According to BEEF-vdW on rev-vdW-DF2 geometries, an ordered monolayer of the phosphonic acid C8H19O3P (R-PO(OH)2 → RPO3H* + ½ H2, R = octyl) on bare Pt(111) surface (5 molecules/nm², 1 per cell) (remark: not checked against measurements) has a work function of the unfunctionalized surface of 5.92 eV.

According to rev-vdW-DF2, an ordered monolayer of the carboxylic acid C5H10O2 (R-COOH → RCOO* + ½ H2, R = butyl) on bare Ir(111) (5.24 molecules per nm², 1 per cell) (remark: not checked against measurements) has a work function of the unfunctionalized surface of 5.79 eV.

At the optB88-vdW on rev-vdW-DF2 geometries level, an ordered monolayer of the alkyne C8H6 (R-C≡CH → RCC* + ½ H2, R = phenyl) on bare Ag(111) (3.97 molecules per nm², 2 per cell) (remark: not checked against measurements; noisy by about 0.05 eV) shows a work function of the unfunctionalized surface of 4.81 eV.

At the BEEF-vdW on rev-vdW-DF2 geometries level, an ordered monolayer of the thiol C7H8S (R-SH → RS* + ½ H2, R = benzyl) on bare Al(111) surface (3.63 molecules/nm², 1 per cell) (remark: not checked against measurements) shows a work function of the unfunctionalized surface of 4.29 eV.

At the optB88-vdW on rev-vdW-DF2 geometries level, an ordered monolayer of the carboxylic acid C8H8O2 (R-COOH → RCOO* + ½ H2, R = benzyl) on bare Cu(100) surface (5.26 molecules/nm², 2 per cell) (remark: not checked against measurements; noisy by about 0.05 eV) shows a work function of the unfunctionalized surface of 4.83 eV.

According to rev-vdW-DF2, an ordered monolayer of the carboxylic acid C5H10O2 (R-COOH → RCOO* + ½ H2, R = butyl) on bare θ-TaN(0001), ending in Ta (3.84 molecules per nm², 2 per cell) (remark: not checked against measurements) has a work function of the unfunctionalized surface of 5.26 eV.

At the rev-vdW-DF2 level, an ordered monolayer of the amine C8H19N (R-NH2 → RNH2*, R = octyl) on bare Ti(0001) surface (5.39 molecules/nm², 2 per cell) (remark: not checked against measurements; r2SCAN+rVV10's magnetism here may be an artefact) shows a work function of the unfunctionalized surface of 4.59 eV.